r2SCAN+rVV10 gives a free-standing (-201) nanosheet of β-Ga2O3 (C2/m) containing 6 layers of cations (indexed on a 12.2 × 3.0 × 5.8 Å cell, 2×1 cell, with 1 × (O replaced by 2 F) on each face per 45 Å² cell) (remark: not checked against measurements) a tensile (+) or compressive (−) surface stress along the cell's 6.08 Å axis of -1.28 N/m, a surface stress ⊥ 6.08 Å cell edge (+ tensile, − compressive) of -0.26 N/m and an abs. shear surface stress (along the 6.08 Å cell axis) of 0.06 N/m.